Crystal  Symmetry  Theory  Result
Sr2Bi2O2Te3  C2/m  r²SCAN with spin–orbit coupling  hole-band spin splitting 0.00 meV; spin-splitting coefficient α$_{VB}$ 0.00 eV Å; conduction-band spin splitting 0.00 meV; spin-splitting coefficient α$_{CB}$ 0.00 eV Å
C16H15FN4O  P-1  HSE06  calculated minimum direct band gap 3.53 eV; bandgap calculated with spin–orbit coupling (SOC) 3.48 eV
NaAc(CO3)2  Pmc21  r2SCAN  r2SCAN E$_{g}$ w/o SOC 5.47 eV
Ba$_{2}$PtCu  P2$_{1}$/m  r2SCAN  Ba-5d N(E$_{F}$) per eV per Ba atom 0.70; Pt-5d N(E$_{F}$) per eV per Pt atom 0.13; Cu-3d N(E$_{F}$) per eV per Cu atom 0.057
MgZrPd2Ag2In2  P-4m2  r2SCAN  C$_{abs}$/V of a small sphere in water (400–700 nm) 16 μm²/μm³; C$_{abs}$/V of a small sphere in water (700–1350 nm) 6.1 μm²/μm³
Hg$_{2}$OCl  C2/c  r2SCAN  calculated rate of change of the minimum vertical gap with the natural logarithm of volume -2.69 eV; bulk modulus B 54.0 GPa
Li$_{2}$AgPuCl$_{6}$  R3  r²SCAN+U  ⟨q$_{Bader}$⟩(Li) 0.92 e; ⟨q$_{Bader}$⟩(Ag) 0.65 e; ⟨q$_{Bader}$⟩(Pu) 2.07 e; ⟨q$_{Bader}$⟩(Cl) -0.76 e
C$_{4}$H$_{8}$CrO$_{5}$  C2/c  r²SCAN+U+rVV10  Weiss constant θ -2160 K